DFT results

When 4H-SiC (P63mc) with Be on 2.78% of the C sites (1.3×10²¹ cm⁻³) (periodic array of neutral dopants, site beside 4 Si (quasi-cubic), at the undoped r2SCAN lattice, site symmetry 3m, no spin-orbit coupling) is calculated with r2SCAN meta-GGA (remark: not checked against measurements; another form is close in energy, and other methods may prefer it; the valence band edge is ill-defined), the theoretical mean energy of the minority-spin Be p level in the gap relative to the VBM is 0.89 eV, the theoretical onset of the minority-spin Be p-derived gap state above the VBM is 0.65 eV, the theoretical E_top of the minority-spin Be p gap level − E_VBM is 1.36 eV, the filling of the minority-spin beryllium p level in the gap is 62 % and the share on Be of the minority-spin Be p level in the gap is 27 %.